DFT results

At the WC level, the neutral point defect Vac_Si (site 10 of 13) in rhombohedral GeSi13 (R3m) (Si-rich limit, 42-atom supercell) (remark: doubtful: it includes the strain energy of another functional's geometry) shows a formation energy of 3.4 eV.
According to LDA, PtNiSiGe (P21) has a shortest distance between two atoms of 2.313 Å.